Calculated properties

r2SCAN meta-GGA run on InAl3P4 (P-43m), Ba on Al's site, an ordered alloy (remark: the spin is unsure) finished: number of unpaired spins in charge state +2 = 1, number of unpaired spins in charge state 0 = 1, number of unpaired spins in charge state -1 = 0.0, on-site magnetic moment of Ba in the +2 charge state, integrated over the PAW sphere = 0.02 μ_B
PBE0-D3(BJ)/SMD//B3LYP-D4 run on the aqueous cleavage of the Zr-O bond of ZrF3-OSi(OH)3 (a cluster model of a silicate of Zr) by HF2⁻, 3 further explicit waters, etchant at 1 mol/L, a path on which the metal first binds the new group (remark: this method missed its lab check; in ωB97M-V/SMD it lies below a neighboring minimum, so is no barrier from that side; includes the metal's uptake of water; the metal may hold too few waters; forms with a further bridge, which can be much lower, were left out) finished: free energy of the third activated complex (H transfer) relative to the sum of the individual reactant free energies at 25 °C = -109.2 kJ mol⁻¹
r2SCAN meta-GGA run on amorphous Ga-Zn oxide (Ga:Zn = 1:2), Zn atom (bonded to 4 O; 2.45 Å from the defect) at interstitial H (charge -1; as a hydroxyl; nearest metals Zn at 2.4 Å, Zn at 2.5 Å, Zn at 2.6 Å, Zn at 2.6 Å and Ga at 3.2 Å) (remark: such values missed their lab check; a learned potential made the glass; metals trap two of the electrons, and in HSE06 such forms are almost never as stable as charge +1; includes a lasting rearrangement of the glass) finished: zinc-67 quadrupolar coupling C_Q = -24.4 MHz, EFG asymmetry parameter η = 0.72
PBE0-D3(BJ)//ωB97X-D3(BJ) run on the gas-phase silylation Pt(CH3)2(CO)2 + Si2H6 → Pt(SiH3)(CH3)(CO)2 + SiH3CH3 (remark: not checked against measurements; a far lower saddle may exist) finished: H(TS) − ΣH(isolated starting reactants) at 298 K for step 1 of 2 on the singlet path = 79.3 kJ mol⁻¹